DFT results

Crystal	Symmetry	System	Method	Remark	Surface energy [J/m^2]
RhPt2Ge4	#12	(010) face, 6.7 Å film	WC	doubtful: it includes the strain energy of another functional's geometry	1.43
Ti6CBi2	#139	(101) face, 19.4 Å film	SOGGA	doubtful: it includes the strain energy of another functional's geometry	1.39
Sc2MoO6	#136	(001) face, 13.9 Å film	HISS	doubtful: it includes the strain energy of another functional's geometry	1.52
ThPt2	#139	(100) face, 8.3 Å film	r²SCAN	-	1.66
Ir5Pt	#123	(110) face, 5.8 Å film	PBEsol	-	3.09
Ag2TeI4	#87	(100) face, 12.0 Å film	r2SCAN+rVV10	doubtful: it includes the strain energy of another functional's geometry	0.29
InGaAl3P5	Imm2	(100) surface, 3.9 Å film	r²SCAN	-	0.75
ZrPd2Ag	#123	(110) face, 7.3 Å film	HSE06	doubtful: it includes the strain energy of another functional's geometry	1.37